First-principles data

Compound	System	Theory	Remark	Result
an O vacancy with added N near the interface of amorphous SiO2 on amorphous InGaZnO4	3.1 Å into the amorphous InGaZnO4 from interface 2	HSE06 hybrid DFT	one site in one model; a lower structure may be missing; the passivant doesn't stay bonded at the defect; includes a wider rearrangement of the stack; an unsure charge correction; its depth differs with its charge; not checked against measurements	nitrogen binding energy (positive when bound, relative to the free atom) for E<sub>F</sub> at the top of the valence band of amorphous InGaZnO<sub>4</sub> 8.71 eV; energy released on binding a free N atom, with the Fermi level at mid-gap of amorphous InGaZnO<sub>4</sub> 4.78 eV
an O vacancy with added N near the interface of amorphous HfO2 on amorphous InGa3Zn2O8	0.1 Å into the amorphous HfO2 from interface 2	HISS	one site in one model; the defect moves or rebonds away from this site; a lower structure may be missing; the passivant doesn't stay bonded at the defect; includes a wider rearrangement of the stack; its depth differs with its charge; not checked against measurements	nitrogen binding energy (positive when bound, relative to the free atom) for E<sub>F</sub> at the top of the valence band of amorphous InGa<sub>3</sub>Zn<sub>2</sub>O<sub>8</sub> 8.44 eV
V_O + N near the Al<sub>2</sub>O<sub>3</sub>/In<sub>0.5</sub>Ga<sub>0.5</sub>As(001) interface with cation termination	0.1 Å into the In0.5Ga0.5As from interface 1, the upper cation-terminated (001) face of In0.5Ga0.5As against Al2O3	r2SCAN meta-GGA	one site in one model; includes a wider rearrangement of the stack; not checked against measurements	binding energy of N relative to a free N atom (positive if bound), charge state 0 before and after binding 3.83 eV; binding energy of N relative to a free N atom (positive if bound), charge state -1 before and after binding 6.30 eV; energy gain upon attaching an isolated nitrogen atom with the electron chemical potential at the VBM of In<sub>0.5</sub>Ga<sub>0.5</sub>As 4.11 eV; E<sub>b</sub> vs. free N atom (E<sub>F</sub> = E<sub>v</sub> + E<sub>g</sub>/2 in In<sub>0.5</sub>Ga<sub>0.5</sub>As, > 0 if bound) 4.02 eV; energy cost of removing the bound N as a free atom with E<sub>F</sub> at the conduction band edge of In<sub>0.5</sub>Ga<sub>0.5</sub>As 3.92 eV
an O vacancy with added N near the interface of amorphous SiO2 on β-Ga2O3(-201)	1.0 Å into the β-Ga2O3 from interface 1	HISS	one site in one model; not checked against measurements	binding energy of N relative to a free N atom (positive if bound), charge state 0 before and after binding 6.02 eV; binding energy (positive if bound) relative to a free N atom (Fermi level at mid-gap of β-Ga2O3) 2.78 eV; binding energy (positive if bound) relative to a free N atom (Fermi level at the CBM of β-Ga2O3) 9.00 eV
N-decorated V_S near the interface between amorphous Al<sub>2</sub>O<sub>3</sub> and monolayer MoS<sub>2</sub>	1.5 Å into the monolayer MoS2 from interface 1	r²SCAN+rVV10	one site in one model; a broken-symmetry spin state; not checked against measurements	binding energy of N relative to a free N atom (positive if bound), charge state -1 before and after binding 6.54 eV; binding energy (positive if bound) relative to a free N atom, Fermi level at the CBM of monolayer MoS<sub>2</sub> 6.54 eV
an O vacancy with added N near the interface of amorphous HfO2 on amorphous SiO2	1.2 Å into the amorphous HfO2 from interface 1	HISS	one site in one model; not checked against measurements	binding energy of N relative to a free N atom (positive if bound), charge state 0 before and after binding 5.97 eV; E<sub>b</sub>(N) at E<sub>F</sub> = E<sub>C</sub> of a-HfO<sub>2</sub> (vs. free N atom, E<sub>b</sub> > 0 means bound) 9.70 eV